Calculated properties

With PET-OMat-S (machine-learned potential), we obtain for AsFe₂I in P6̄m2, hexagonal an elastic stiffness c44 of 6.35 GPa and a ν_VRH of 0.337.
Calculations on nevskite (BiSe) with PBE+D3(BJ) yield an elastic stiffness c44 of 31.65 GPa and a ν_VRH of 0.276.
Calculations on Se₂Zr in P3̄m1, trigonal with PBE+D3(BJ) (remark: doubtful) yield an elastic stiffness c44 of 15.62 GPa and a ν_VRH of 0.187.
Calculations on GeSSe in P3m1, trigonal with PET-OMat-S+D3(BJ) (machine-learned potential) yield an elastic stiffness c44 of 7.35 GPa and a ν_VRH of 0.299.
With PET-OMat-S (machine-learned potential), we obtain for Ba₂MnO₆Zr in P4/mmm, tetragonal an elastic stiffness c44 of 88.18 GPa.
Calculations on Ba₂O₆PbSn in P4/mmm, tetragonal with PW91 yield an elastic stiffness c44 of 63.24 GPa, a ν_VRH of 0.232, a longitudinal sound speed in the polycrystalline material of 5.372 km s⁻¹, an isotropic aggregate VS of 3.174 km s⁻¹ and a Debye temperature from elastic constants of 416.6 K.
Calculations on Ag₂As₂Ce in P3̄m1, trigonal with PET-OMat-S (machine-learned potential) yield an elastic stiffness c44 of 23.24 GPa, a ν_VRH of 0.315, a longitudinal sound speed in the polycrystalline material of 3.946 km s⁻¹, an isotropic aggregate VS of 2.049 km s⁻¹ and a Debye temperature from elastic constants of 242.7 K.
With DFT-PBEsol, we obtain for AuBaBi in P6₃/mmc, hexagonal (in the BaAgBi lattice) an elastic stiffness c44 of 21.92 GPa, a ν_VRH of 0.263, a longitudinal sound speed in the polycrystalline material of 2.806 km s⁻¹, an isotropic aggregate VS of 1.592 km s⁻¹ and a Debye temperature from elastic constants of 166.2 K.
Calculations on FeSTeTi₆ in P6̄, hexagonal with PET-OMat-S (machine-learned potential) yield an elastic stiffness c44 of 63.86 GPa, a ν_VRH of 0.315, a longitudinal sound speed in the polycrystalline material of 5.866 km s⁻¹, an isotropic aggregate VS of 3.049 km s⁻¹ and a Debye temperature from elastic constants of 403.5 K.
Calculations on Al₃AsNP in P3m1, trigonal with SevenNet-l3i5 (machine-learned potential) yield an elastic stiffness c44 of 27.79 GPa, a ν_VRH of 0.347, a longitudinal sound speed in the polycrystalline material of 6.165 km s⁻¹, an isotropic aggregate VS of 2.983 km s⁻¹ and a Debye temperature from elastic constants of 381.3 K.
With MACE-MPA-0 (machine-learned potential), we obtain for Al₂As₃Ga₃N₂ in R3m, rhombohedral an elastic stiffness c44 of 32.89 GPa, a ν_VRH of 0.335, an empirical-model Hv of 4.709 GPa, a longitudinal sound speed in the polycrystalline material of 5.112 km s⁻¹, an isotropic aggregate VS of 2.546 km s⁻¹ and a Debye temperature from elastic constants of 325.7 K.
With PET-MAD-S 1.6 (machine-learned potential), we obtain for GaPb₂Pd₃ in R3̄m, rhombohedral an elastic stiffness c44 of 10.31 GPa.
Calculations on Sc4InN5 in I4/mmm with PET-OMat-S+D3(BJ) (machine-learned potential) yield an elastic stiffness c44 of 137.2 GPa.
With PET-OMat-S (machine-learned potential), we obtain for As₃Ga₂In₅P₄ in R3m, rhombohedral an elastic stiffness c44 of 26.93 GPa.
With DFT-PBE, we obtain for Be3ZnSe4 in P-43m an elastic stiffness c44 of 54.95 GPa, a ν_VRH of 0.242, a longitudinal sound speed in the polycrystalline material of 5.358 km s⁻¹, an isotropic aggregate VS of 3.126 km s⁻¹ and a Debye temperature from elastic constants of 387.8 K.
Calculations on AlGa₂LuO₆ in R3, rhombohedral with MACE-MPA-0 (machine-learned potential) yield an elastic stiffness c44 of 75.77 GPa.
Calculations on Bi₂NiZn in P3̄m1, trigonal with MACE-MPA-0 (machine-learned potential) yield an elastic stiffness c44 of 35.57 GPa, a ν_VRH of 0.305, a longitudinal sound speed in the polycrystalline material of 3.146 km s⁻¹, an isotropic aggregate VS of 1.666 km s⁻¹ and a Debye temperature from elastic constants of 196.5 K.
Calculations on ErO₈V₂Y in I4̄, tetragonal with MACE-MPA-0+D3(BJ) (machine-learned potential) yield an elastic stiffness c44 of 56.39 GPa, a ν_VRH of 0.324, a longitudinal sound speed in the polycrystalline material of 6.315 km s⁻¹, an isotropic aggregate VS of 3.224 km s⁻¹ and a Debye temperature from elastic constants of 469.9 K.
With MACE-MPA-0+D3(BJ) (machine-learned potential), we obtain for HfO₃Zn in R3c, rhombohedral an elastic stiffness c44 of 78.13 GPa, a ν_VRH of 0.242, a longitudinal sound speed in the polycrystalline material of 5.285 km s⁻¹, an isotropic aggregate VS of 3.083 km s⁻¹ and a Debye temperature from elastic constants of 448.3 K.
Calculations on Al₂O₆ScY in P3̄m1, trigonal with SevenNet-0+D3(BJ) (machine-learned potential) yield an elastic stiffness c44 of 129.4 GPa.
With PET-OMat-S (machine-learned potential), we obtain for Ca2TiFeO6 in P4/mmm an elastic stiffness c44 of 88.26 GPa, a ν_VRH of 0.275, a longitudinal sound speed in the polycrystalline material of 8.216 km s⁻¹, an isotropic aggregate VS of 4.574 km s⁻¹ and a Debye temperature from elastic constants of 671.3 K.
Calculations on BiCs₂CuI₆ in P4/mmm, tetragonal with PET-MAD-S 1.6 (machine-learned potential) yield an elastic stiffness c44 of 8.66 GPa.
With PET-OMAD-S (machine-learned potential), we obtain for HfMoN₂ in P6̄m2, hexagonal an elastic stiffness c44 of 129.4 GPa, a ν_VRH of 0.311, a longitudinal sound speed in the polycrystalline material of 6.132 km s⁻¹, an isotropic aggregate VS of 3.211 km s⁻¹ and a Debye temperature from elastic constants of 487.9 K.
With EAM (force field), we obtain for AlCo₂Ni in P6̄m2, hexagonal (remark: doubtful: it relaxed to a cell whose proportions differ from the given one's by over 8%) an elastic stiffness c44 of 36.52 GPa, a ν_VRH of 0.338, a longitudinal sound speed in the polycrystalline material of 5.069 km s⁻¹, an isotropic aggregate VS of 2.510 km s⁻¹ and a Debye temperature from elastic constants of 364.8 K.
With PET-OMAD-S (machine-learned potential), we obtain for B₂Mo in P6₃/mmc, hexagonal an elastic stiffness c44 of 216.7 GPa.
Calculations on AgGeNi₂ in Fm3̄m, cubic (in the Ni₂ZnGe lattice) with DFT-PBEsol yield an elastic stiffness c44 of 62.63 GPa, a largest single-site spin moment (m_max) of 0.000 μ_B and a ν_VRH of 0.444.
Calculations on BiSbSe3 in R3m with PBE+D3(BJ) yield an elastic stiffness c44 of 30.64 GPa.
With EAM (force field), we obtain for Co₃Fe₂Ni₃ in P4mm, tetragonal an elastic stiffness c44 of 107.6 GPa, a ν_VRH of 0.333, a longitudinal sound speed in the polycrystalline material of 5.283 km s⁻¹, an isotropic aggregate VS of 2.647 km s⁻¹ and a Debye temperature from elastic constants of 395.3 K.
Calculations on Cd₃Mg₃S₅Te in P3m1, trigonal with PET-OMat-S (machine-learned potential) yield an elastic stiffness c44 of 14.97 GPa, a ν_VRH of 0.347, a longitudinal sound speed in the polycrystalline material of 4.375 km s⁻¹, an isotropic aggregate VS of 2.115 km s⁻¹ and a Debye temperature from elastic constants of 238.7 K.
With Stillinger-Weber (force field), we obtain for ordered Hg₀.₂₅Zn₀.₇₅S₀.₅Te₀.₅ in P3m1, trigonal an elastic stiffness c44 of 24.56 GPa.
With DFT-PBE, we obtain for Al₂Au in Fm3̄m, cubic (in the AuGa₂ lattice) an elastic stiffness c44 of 45.09 GPa.
With MACE-MPA-0 (machine-learned potential), we obtain for Co₂Ti₂Zr in I4/mmm, tetragonal (remark: doubtful: it relaxed to a cell whose proportions differ from the given one's by over 8%) an elastic stiffness c44 of 31.82 GPa, a ν_VRH of 0.406, a longitudinal sound speed in the polycrystalline material of 5.223 km s⁻¹, an isotropic aggregate VS of 2.080 km s⁻¹ and a Debye temperature from elastic constants of 279.8 K.